{"formula": "the reaction SiHCl3* → SiHCl2* + Cl* on Ni/Si-terminated NiSi(111)", "xc": "optB88-vdW//rev-vdW-DF2", "remark": "the same calculation in rev-vdW-DF2 missed its lab check; a lower path, on which other bonds change too, may exist", "activation barrier relative to the adsorbed reactant [eV]": 0.75, "E_TS relative to the gas-phase reactant [eV]": 0.25}
{"formula": "SiH3Cl(ads) on HfSi(210) (Si-term., b < c < a)", "xc": "rev-vdW-DF2", "remark": "this method missed its lab check on binding energies", "harmonic free energy of adsorption at 10 Pa and 200 °C [eV]": -0.34, "harmonic free energy of adsorption at 10 Pa and 300 °C [eV]": -0.08, "harmonic free energy of adsorption at 10 Pa and 400 °C [eV]": 0.18}
{"formula": "baddeleyite (zirconium(IV) oxide)", "case": "fluorine-on-oxygen substitution paired with a chlorine-on-oxygen substitution (F_O–Cl_O), in its lowest form at each charge", "xc": "HSE06 hybrid DFT", "remark": "not checked against measurements", "lowest principal value of the force dipole tensor at defect charge q = 0 (positive when it dilates the crystal) [eV]": 3.3, "intermediate eigenvalue of the elastic dipole tensor in charge state 0 (positive for lattice expansion) [eV]": 8.9, "largest eigenvalue of the defect force-dipole tensor at charge 0 (positive when the defect expands the lattice) [eV]": 18.8}
{"formula": "gas-phase reaction AsMe2(SiMe3) → AsMe2 + SiMe3", "xc": "a collision-limit estimate on ωB97M(2)//PBE0-D3(BJ)", "remark": "not checked against measurements", "log₁₀ of the upper-bound high-pressure-limit rate coefficient in s⁻¹ at 200 °C": -12.2, "log₁₀ of the upper-bound high-pressure-limit rate coefficient in s⁻¹ at 300 °C": -6.7, "log₁₀ of the upper-bound high-pressure-limit rate coefficient in s⁻¹ at 400 °C": -3.0}
{"formula": "single Rh adatom at an A-type step on Rh(111) with Mg in every other edge site", "xc": "RPBE", "remark": "the same calculation in r2SCAN+rVV10 missed its lab check on barriers; the adatom is metastable, as it's lower once it enters or rearranges the surface; the added element's arrangement is assumed", "upper-terrace diffusion barrier (hopping) [eV]": 0.168, "activation energy for adatom hopping along the foot of the step [eV]": 0.755, "hopping barrier for interlayer transport down the step, measured from the upper-edge site [eV]": 0.993, "Schwoebel barrier for hopping over the step edge (descent saddle less terrace saddle) [eV]": 0.679, "push-out barrier for step descent, from the upper edge [eV]": 0.169, "Ehrlich–Schwoebel barrier for exchange (step-descent saddle energy minus terrace saddle energy) [eV]": -0.144}
{"formula": "gaseous CuCp(OH)", "case": "name: (cyclopentadienyl)(hydroxo)copper", "xc": "ωB97X-D3(BJ)", "energy of zero-point vibrations [eV]": 2.614}
{"formula": "otherwise H-covered Si(001)-2×1, with its top layer of Ge", "case": "band of the antisymmetric B-H stretch of BH2 bonded to two Ge (one mode per cell) at the reacting site after the step B2H6(g) → BH3* + BH3(g) (at the two atoms of one dimer (bare Ge and bare Ge)), 2.4 nm² cell", "xc": "GGA-PBEsol", "remark": "not checked against measurements; the product may have lower forms", "IR band intensity per simulation cell (electric field along the surface normal) [km/mol]": 0.0}
{"formula": "elementary step cyclo[CH(SiCl2)CHCHCHCH]* ⟶ cyclo[CH(SiCl)CHCHCHCH]* + Cl* on the Ru/Si-terminated (110) facet of RuSi in the CsCl structure", "xc": "harmonic transition-state theory on RPBE//rev-vdW-DF2", "log10(k_f/s⁻¹) at 200 °C": 5.4, "log10(k_f/s⁻¹) at 300 °C": 6.7, "log10(k_f/s⁻¹) at 400 °C": 7.6, "log10(k_rev/s⁻¹) at 300 °C, per site at unit coverages": 8.5}
{"formula": "bare Ru(0001)", "case": "reaction Ru(dmbd)(CO)3 → C9H9O3Ru* + H* (by C-H scission; Ru(dmbd)(CO)3 = tricarbonyl(2,3-dimethylbutadiene)ruthenium) at a full inhibitor layer of pyridine (bound by pyridine → pyridine*; 2.5 per nm²), 1.57 nm² cell", "xc": "rev-vdW-DF2//r2SCAN+rVV10", "remark": "not checked against measurements", "transition-state energy referenced to the reactants at infinite separation [eV]": 1.45, "barrier height measured from the adsorbed state [eV]": 2.06, "transition-state energy difference between the inhibited and uninhibited surfaces (inhibited − uninhibited, each at its best site) [eV]": 4.63, "reaction energy to the adsorbed products, relative to the separated reactants [eV]": 0.88}
{"formula": "TiBr4 on an initially clean (111) surface of CoSi2, topmost layers Si-Co-Si", "case": "coverage 0.91 per nm², reacted: split into TiBr3 (on Co and Si) and Br (on Co and Si), 1 Br-Ti bond opened", "xc": "vdW-DF2", "remark": "not checked against measurements; other products may be lower", "reactive adsorption energy from the gas (negative if exothermic) [eV]": -0.12}
{"formula": "amorphous form of InGaZnO4", "case": "O atom (bonded to 1 In, 1 Ga and 1 Zn at 1.83 to 2.06 Å), defect-free, quenched sample 5", "xc": "LAK on r2SCAN geometries", "remark": "such values missed their lab check; a learned potential made the glass; the sign means little, as η is near 1", "C_Q(¹⁷O) [MHz]": -4.20}
{"formula": "MeOH adsorbed on Mo(110), with half a layer of O in threefold hollows (2×1)", "case": "coverage 0.89 per nm², intact", "xc": "rev-vdW-DF2", "shortest O-Mo bond length between adsorbate and surface [Å]": 2.42}